Calculated properties

r2SCAN gives the (100) facet of Rb2ZnSnS4 (rubidium zinc tin sulfide) (I-4) an ionization potential of 6.0 eV.
r²SCAN+rVV10 gives the (001) surface of InSbSe (Pnma) an ionization potential of 5.6 eV.
r2SCAN predicts that the (0001) surface of PbSb2Te4 (R-3m) has an ionization potential of 5.3 eV.
r²SCAN+U gives the (110) surface of NiTiTeO6 (P42nm) an ionization potential of 7.5 eV.
r2SCAN gives the alpha-cristobalite SiO2(101) surface an ionization potential of 8.1 eV. In experiments on SiO2 (amorphous), the ionisation energy is 9.4 eV.
r²SCAN+rVV10 predicts that the (10-14) surface of α-NaAlO2 (R-3m) has an ionization potential of 5.4 eV.
r²SCAN+rVV10 gives the (010) facet of CsI3 (cesium iodide) (Pnma) an ionization potential of 5.9 eV.
r2SCAN predicts that the Ba2PbSb2O8(10-11) surface (R-3m) has an ionization potential of 5.2 eV.